First-principles data

| Crystal | Space group | Case | Theory | Result |
|---|---|---|---|---|
| rhombohedral SrCa$_8$Pd$_6$ | #148 | - | PBEsol | lowest q = 0 optical phonon frequency ν$_{opt}$ (minus sign if imaginary) 55.08 cm-1 |
| SrRuTeO6 | P312 | neutral O vacancy, 27-atom cell | HSE12 | calculated widest band gap in the vicinity of the Fermi level 2.533 eV; calculated energy separation between the highest filled and lowest empty states 2.533 eV; total spin moment m$_s$ of the cell 6 μB; largest atomic spin magnetic moment 1.317 μB |